r2SCAN+rVV10 predicts that a C atom (in C2H5OSb; bonded to 3 H and C) of the adsorbed product of the step O-Sb(OEt)2* + H → O-Sb(OEt)* + EtOH (earlier: Sb(OEt)3 binds at O-H and loses OEt as EtOH) on α-cristobalite SiO2(101) with 4.9 single silanols per nm² (coverage 0.61 per nm²) (remark: the product may have lower forms) has a bond length d(C-H) of 1.09 Å, a carbon–carbon bond length of 1.51 Å and a height along the surface normal, measured from the adsorbate-free slab's topmost heavy atom of 1.3 Å.

PBEsol at r2SCAN's lattice gives C on Al's site next to F on O's site in alpha-Al2O3 [R-3c] (charge +3, C1 symmetry, local vibrational mode: the highest of 3) (remark: its lab check passed, but had no case like this) a harmonic wavenumber ν̃ of 1393 cm-1.

r²SCAN gives a regular Si-O bond near the interface of monoclinic HfO2(001) on amorphous SiO2 (0.6 Å into the amorphous SiO2 from interface 1, total charge 0, reaction: Si-O + HCl → Si-Cl + H-O) (remark: one path at one site in one model; the bonds that change differ from those named; an end point may not be fully relaxed; not checked against measurements) a forward activation energy of 2.05 eV, an Ea,rev of 0.69 eV and an energy change of the reaction (products minus reactants) of 1.36 eV.

r²SCAN gives tungsten incorporated on the hafnium sublattice next to a hafnium-site vacancy in baddeleyite-type HfO2 (net spin 2 μB at charge +2 and 1 μB at charge +1) (remark: the same atoms are lower as another defect; the pair isn't bound at some charges; the host also self-traps holes; from an extrapolated curve; such barriers missed their lab check, and real ones can be far lower) a hole capture barrier Eb (classical, CCD, initial charge state q = +1) of 0.23 eV and a Marcus barrier for hole capture in charge state +1 of 0.24 eV.

ωB97X-D3(BJ) gives gaseous Al(CH2CHCH2)(N(CH3)2)2 an electric dipole moment of 0.84 D.

HSE06 gives an O interstitial near where Al2O3 meets the (0001) face of GaN (3.8 Å into the amorphous Al2O3 from interface 1, the Ga face, (0001), of GaN against Al2O3, bonded to 2 Al + 1 Ga at charge 0, bonded to 2 Al + 1 Ga at charge -2, Fermi level at the VBM of GaN, against O2 molecules) (remark: one site in one model; the defect moves or rebonds away from this site; not checked against measurements) a ΔEf, charge state 0 of 0.64 eV and a ΔEf, charge state -1 of 1.96 eV.

r2SCAN-D4//ωB97X-D3(BJ) gives the gas-phase abstraction Sc(Me-amd)Cp2 + CH3 → Sc(CH3NC(CH3)NCH2)Cp2 + CH4 (Me-amd: N,N'-dimethylacetamidinate) (remark: the same calculation in ωB97M-V missed its lab check on transition metals' reaction enthalpies) a reaction enthalpy ΔHr (298 K) of -84.0 kJ/mol.

LAK on r2SCAN geometries predicts that cubic SrTiO3 (Pm-3m) with W on 3.7% of the Ti sites (6.2×10²⁰ cm⁻³) (periodic array of neutral dopants, at the undoped r2SCAN lattice, no spin-orbit coupling) (remark: not checked against measurements) has an EF − EC (rigid-band approximation, undoped host at the same electron concentration) of 0.161 eV and a density of states at EF with the host bands unperturbed and EF shifted to give the same electron concentration of 1.5e+22 per eV per cm³.

r2SCAN ΔSCF on r2SCAN+rVV10 geometries gives a C atom (bonded to 3 H and N; one of 8 alike) of intact adsorbed Zr(NMe2)4 on pristine MgO(100) (coverage 0.71 per nm²) (remark: not checked against measurements) a core-electron binding-energy shift, C 1s, relative to C bonded to 3 H and N in Zr(NMe2)4 gas, averaged over 8 such sites of -0.83 eV, an initial-state part of the C 1s shift (relative to C bonded to 3 H and N in gaseous Zr(NMe2)4, a mean over 8 such atoms) of 0.07 eV and a core-hole screening (final-state) term of the C 1s binding energy shift w.r.t. C with 3 H and one N neighbors in gas-phase TDMAZ, a mean over 8 such atoms of -0.90 eV.

r²SCAN gives O vacancy in amorphous In–Sb–O with a cation ratio In:Sb of 5:1 (mean over sites, Fermi level at the conduction band minimum, against ½O2) (remark: a learned potential made the glass; not checked against measurements) a ΔEf (charge +2) of 2.18 eV.

r2SCAN+rVV10 predicts that a neutral Be atom on Ga's site in clean GaN(11-20) (1.14 nm² cell) has a net Bader charge on the Be atom in the outermost atomic layer of 1.73 e, a Bader charge of Be in the first subsurface layer of 1.73 e, a Bader charge of the Be atom in the third atomic layer of 1.73 e, a net Bader charge on the Be atom, fourth atomic layer of 1.73 e and a Bader charge of the Be atom in the fifth atomic layer of 1.73 e.

r2SCAN+rVV10//rev-vdW-DF2 gives the reaction cyclo[CCHCHCHCHCH]* → CHCHCHCHCHC* on Al/Ru-terminated RuAl(110) (remark: the same calculation in rev-vdW-DF2 missed its lab check; the slab's lower magnetic state isn't used) an ETS − EIS, with the adsorbed reactant as initial state of 0.48 eV.

PBEsol + Landauer transport predicts that the Mo-decorated Σ7(321)/[-111] STGB in fcc-Rh (substituting for Rh, 3.7 solute atoms per nm²) (remark: the same calculation in r2SCAN missed its lab check on pure metals' clean boundaries; the solute hardly binds there; the solute's site lies off the boundary plane; may not be converged) has a segregation-induced change in GB specific resistance of 0.157 fΩ m², an AR of 0.664 fΩ m², a mean probability of electron backscattering at the interface of 60.4 % and an area-normalised Landauer conductance, G/A of 0.9095 ×10¹⁵ S/m².

PBEsol ΔSCF on r2SCAN+rVV10 geometries gives a Cl atom (in Cl3Zr; bonded to Zr, and to In of the surface; one of 2 alike) of reacted ZrCl4 (split into Cl3Zr (on In and O) and Cl (on In)) on bare bixbyite In2O3(111) (coverage 0.56 per nm²) (remark: not checked against measurements; other products may be lower) a Cl 2p3/2 binding energy shift relative to Cl bonded to Zr in gas-phase ZrCl4 of -2.21 eV.

r²SCAN gives an O atom (bonded to 4 In; 3.02 Å from the defect) at interstitial H (charge -1; as H on metal; nearest metals Zn at 1.6 Å, Zn at 1.7 Å, In at 2.9 Å, In at 3.3 Å and Zn at 3.6 Å) in indium zinc oxide (amorphous, 2 In per 1 Zn) (remark: such values missed their lab check; a learned potential made the glass; usually not the lowest form at this charge; includes a lasting rearrangement of the glass) a ¹⁷O quadrupolar coupling constant C_Q of -2.71 MHz and a η (EFG) of 0.68.

r²SCAN gives a Zn atom (bonded to 4 O; 3.60 Å from the defect) at interstitial H (charge -1; as a hydroxyl; nearest metals Zn at 2.4 Å, Ga at 2.5 Å, Ga at 2.6 Å, Zn at 2.6 Å and Ga at 2.9 Å) in amorphous Ga-Zn oxide (Ga:Zn = 1:1) (remark: such values missed their lab check; a learned potential made the glass; metals trap two of the electrons) a C_Q(⁶⁷Zn) of -16.2 MHz and a η (EFG) of 0.89.